HSE06 on r2SCAN+rVV10 geometries gives lanthanum-doped zinc blende Al$_{0.75}$Sc$_{0.25}$N, 8.33 at.% on the cation sublattice (stress-free, one quasi-random Al32Sc12La4N48 cell) (remark: not checked against measurements) a ΔE relative to wurtzite of 107.4 meV per formula unit.

r2SCAN+rVV10 predicts that Zn/W co-substituted AlN in the layered hexagonal phase, kept flat, with cation-site fractions of 25% and 8.33%, respectively (stress-free, one quasi-random Al32Zn12W4N48 cell) (remark: not checked against measurements; a structure wasn't relaxed in its final electronic state; an electronic state is unsure; a structure has almost no gap, so the k-mesh may be too coarse) has a ΔE relative to wurtzite of 208.0 meV per formula unit.

LDA predicts that layered hexagonal (held flat) Al0.75Sc0.25N with Y on 2.08% of the cation sites (stress-free, one quasi-random Al35Sc12YN48 cell) (remark: not checked against measurements) has a ΔE relative to wurtzite of 72.0 meV per formula unit.

r2SCAN predicts that lanthanum-doped zinc blende Al$_{0.83}$Sc$_{0.17}$N, 8.33 at.% on the cation sublattice (stress-free, one quasi-random Al36Sc8La4N48 cell) (remark: not checked against measurements) has a ΔE relative to wurtzite of 68.0 meV per formula unit.

PBEsol predicts that layered hexagonal Al$_{0.67}$Sc$_{0.33}$N (layers constrained to be planar) co-doped with 8.33% Ca on the cation sublattice and 8.33% O on the anion sublattice (stress-free, one quasi-random Al28Sc16Ca4N44O4 cell) (remark: not checked against measurements) has a ΔE relative to wurtzite of 64.3 meV per formula unit.

LDA predicts that AlN:Mg,O (rock salt, Mg cation fraction 8.33%, O anion fraction 8.33%) (stress-free, one quasi-random Al44Mg4N44O4 cell) (remark: the same calculation in r2SCAN+rVV10 missed its lab check) has a ΔE relative to wurtzite of 150.8 meV per formula unit.

PBEsol gives Mg/Ti co-substituted AlN in the layered hexagonal phase, kept flat, with cation-site fractions of 25% and 25%, respectively (stress-free, one quasi-random Al24Mg12Ti12N48 cell) (remark: not checked against measurements) a ΔE relative to wurtzite of -10.4 meV per formula unit.

LDA gives zincblende AlN with 2.08% of the cations replaced by Be and 2.08% of the anions by O (stress-free, one quasi-random Al47BeN47O cell) (remark: not checked against measurements) a ΔE relative to wurtzite of 44.8 meV per formula unit.

HSE06 on r2SCAN+rVV10 geometries gives rock salt AlN with Ca on 8.33% of the cation sites and V on 4.17% of the cation sites (stress-free, one quasi-random Al42Ca4V2N48 cell) (remark: the same calculation in r2SCAN+rVV10 missed its lab check) a ΔE relative to wurtzite of 341.2 meV per formula unit.

LDA gives B3-type GaN with cation-site occupancies of 12.5% Sr and 12.5% Ti (stress-free, one quasi-random Ga36Sr6Ti6N48 cell) (remark: not checked against measurements; sensitive to the k-mesh or electronic state) a ΔE relative to wurtzite of 20.0 meV per formula unit.

PBEsol predicts that sphalerite-type GaN with 6.25% Mg occupancy of the cation sites and a compensating vacancy fraction of 2.08% on the N sites (stress-free, one quasi-random Ga45Mg3N47 cell) (remark: not checked against measurements) has a ΔE relative to wurtzite of 11.7 meV per formula unit.

HSE06 on r2SCAN+rVV10 geometries predicts that zinc-blende-structured GaN with 4.17 compensating cation vacancies per 100 cation sites and 4.17 compensating N vacancies per 100 N sites (stress-free, Ga46N46 cell) (remark: not checked against measurements) has a ΔE relative to wurtzite of 34.8 meV per formula unit.

LDA gives layered hexagonal (held flat) ZnO with Na on 4.17% of the cation sites and Sc on 4.17% of the cation sites (stress-free, one quasi-random Zn44Na2Sc2O48 cell) (remark: not checked against measurements) a ΔE relative to wurtzite of 92.8 meV per formula unit.

r2SCAN gives Zn/Si co-doped rocksalt GaN with 12.5% Zn and 12.5% Si on the cation sites (stress-free, one quasi-random Ga36Zn6Si6N48 cell) (remark: the same calculation in r2SCAN+rVV10 missed its lab check) a ΔE relative to wurtzite of 879.8 meV per formula unit.

HSE06 on r2SCAN+rVV10 geometries gives Zn/Zr co-substituted AlN in the layered hexagonal phase, kept flat, with cation-site fractions of 4.17% and 4.17%, respectively (stress-free, one quasi-random Al44Zn2Zr2N48 cell) (remark: not checked against measurements) a ΔE relative to wurtzite of 201.5 meV per formula unit.

r2SCAN+rVV10 gives rock salt AlN with Mg on 12.5% of the cation sites and Sn on 12.5% of the cation sites (stress-free, one quasi-random Al36Mg6Sn6N48 cell) (remark: this method missed its lab check) a ΔE relative to wurtzite of 287.6 meV per formula unit.

HSE06 on r2SCAN+rVV10 geometries gives Gd-substituted Ga$_{0.75}$Sc$_{0.25}$N in the rocksalt structure (Gd cation-site fraction 16.7%) (stress-free, one quasi-random Ga28Sc12Gd8N48 cell) (remark: the same calculation in r2SCAN+rVV10 missed its lab check) a ΔE relative to wurtzite of 360.1 meV per formula unit.

LDA predicts that B3-type AlN with cation-site occupancies of 8.33% Zn and 4.17% V (stress-free, one quasi-random Al42Zn4V2N48 cell) (remark: not checked against measurements) has a ΔE relative to wurtzite of 74.9 meV per formula unit.

r2SCAN predicts that In-substituted Ga$_{0.75}$Sc$_{0.25}$N in the rocksalt structure (In cation-site fraction 16.7%) (stress-free, one quasi-random Ga28Sc12In8N48 cell) (remark: the same calculation in r2SCAN+rVV10 missed its lab check) has a ΔE relative to wurtzite of 473.9 meV per formula unit.

r2SCAN+rVV10 gives Zn/Si co-doped rocksalt AlN with 16.7% Zn and 16.7% Si on the cation sites (stress-free, one quasi-random Al32Zn8Si8N48 cell) (remark: this method missed its lab check) a ΔE relative to wurtzite of 485.5 meV per formula unit.

HSE06 on r2SCAN+rVV10 geometries predicts that Be-substituted ZnO in the layered hexagonal phase, kept flat, with Be at 50% cation-site occupancy (stress-free, one quasi-random Zn24Be24O48 cell) (remark: not checked against measurements) has a ΔE relative to wurtzite of 208.1 meV per formula unit.

r2SCAN predicts that zinc blende AlN with B on 4.17% of the cation sites (stress-free, one quasi-random Al46B2N48 cell) (remark: not checked against measurements) has a ΔE relative to wurtzite of 46.6 meV per formula unit.

r2SCAN+rVV10 predicts that B-substituted Ga$_{0.75}$Sc$_{0.25}$N in the rocksalt structure (B cation-site fraction 4.17%) (stress-free, one quasi-random Ga34Sc12B2N48 cell) (remark: this method missed its lab check) has a ΔE relative to wurtzite of 449.5 meV per formula unit.

r2SCAN gives gallium-doped zinc blende Al$_{0.67}$Sc$_{0.33}$N, 16.7 at.% on the cation sublattice (stress-free, one quasi-random Al24Sc16Ga8N48 cell) (remark: not checked against measurements) a ΔE relative to wurtzite of 92.0 meV per formula unit.

LDA predicts that Sc-substituted GaN in the layered hexagonal phase, kept flat, with Sc at 8.33% cation-site occupancy (stress-free, one quasi-random Ga44Sc4N48 cell) (remark: not checked against measurements) has a ΔE relative to wurtzite of 402.7 meV per formula unit.

r2SCAN+rVV10 gives rock salt Al0.83Sc0.17N with In on 8.33% of the cation sites (stress-free, one quasi-random Al36Sc8In4N48 cell) (remark: this method missed its lab check) a ΔE relative to wurtzite of 272.3 meV per formula unit.

PBEsol gives Lu-substituted Ga$_{0.75}$Sc$_{0.25}$N in the rocksalt structure (Lu cation-site fraction 16.7%) (stress-free, one quasi-random Ga28Sc12Lu8N48 cell) (remark: the same calculation in r2SCAN+rVV10 missed its lab check) a ΔE relative to wurtzite of 244.9 meV per formula unit.

HSE06 on r2SCAN+rVV10 geometries gives strontium-doped zinc blende ZnO, 16.7 at.% on the cation sublattice (stress-free, one quasi-random Zn40Sr8O48 cell) (remark: not checked against measurements) a ΔE relative to wurtzite of 36.6 meV per formula unit.

PBEsol gives zinc blende ZnO with Cd on 4.17% of the cation sites (stress-free, one quasi-random Zn46Cd2O48 cell) (remark: not checked against measurements) a ΔE relative to wurtzite of 14.2 meV per formula unit.

HSE06 on r2SCAN+rVV10 geometries gives Zn/Hf co-substituted AlN in the layered hexagonal phase, kept flat, with cation-site fractions of 25% and 25%, respectively (stress-free, one quasi-random Al24Zn12Hf12N48 cell) (remark: not checked against measurements) a ΔE relative to wurtzite of 112.9 meV per formula unit.

PBEsol gives Mg/Zr co-doped rocksalt GaN with 4.17% Mg and 4.17% Zr on the cation sites (stress-free, one quasi-random Ga44Mg2Zr2N48 cell) (remark: the same calculation in r2SCAN+rVV10 missed its lab check) a ΔE relative to wurtzite of 725.7 meV per formula unit.

HSE06 on r2SCAN+rVV10 geometries gives rock salt Al0.67Sc0.33N with Be on 8.33% of the cation sites and O on 8.33% of the anion sites (stress-free, one quasi-random Al28Sc16Be4N44O4 cell) (remark: the same calculation in r2SCAN+rVV10 missed its lab check) a ΔE relative to wurtzite of 120.2 meV per formula unit.